Computed values

WSe3 in P4/nmm by DFT (r2SCAN) → energy relative to the P4/ncc structure 275.4 meV/atom
tetragonal WO<sub>3</sub> in P4/nmm, #129 by DFT (LDA) (remark: doubtful: it includes the strain energy of another functional's geometry) → energy relative to the P4/ncc structure 8.10 meV/atom